With rev-vdW-DF2, we obtain for the reaction CH2CCH2(a) → CH2CCH(a) + H(a) on RhSi(011) in the MnP structure with Si termination (axes b < a < c) (remark: this method missed its lab check) an E_a from the adsorbed reactant of 1.07 eV and a transition-state energy relative to the gas-phase reactant of -0.78 eV.

Calculations on Cu [Fm-3m] (tensile axis ∥ [111], all other σ_ij = 0) with r2SCAN (remark: past the first instability in r2SCAN) yield a volume change at 12.5% tensile strain of 7.8 %, a volume change at 15% tensile strain of 9.6 %, a volume change at 17.5% tensile strain of 11.4 %, a volume change at 18.1% tensile strain of 11.9 %, a volume change at 18.8% tensile strain of 12.3 % and a volume change at 20% tensile strain of 13.3 %.

With HSE06, we obtain for phosphorus atom replacing sulfur in a free-standing 1T-SnS2 monolayer (remark: one charge is never the lowest in HSE06 (negative U); such values missed their lab check) a (+/0) CTL above the VBM of 1.35 eV, a (+/0) CTL below the CBM of 1.17 eV, a (+1/0) charge transition level relative to the vacuum level of -6.09 eV, a (0/-) CTL above the VBM of 1.33 eV, a (0/-) CTL below the CBM of 1.19 eV and a (0/-1) charge transition level relative to the vacuum level of -6.11 eV.

Calculations on monoclinic P21/c Hf0.5Zr0.5O2 (coherent with the (111) plane of the polar phase at 0% biaxial strain, in its own most stable orientation, one SQS supercell (Hf16Zr16O64)) with HSE06 on r2SCAN+rVV10 geometries (remark: not checked against measurements; the monoclinic phase is strongly distorted) yield a HOMO offset relative to the polar Pca2_1 film, with levels aligned at the anions of -0.19 eV and a conduction band minimum relative to that of the polar Pca21 film (aligned at the anions) of 0.08 eV.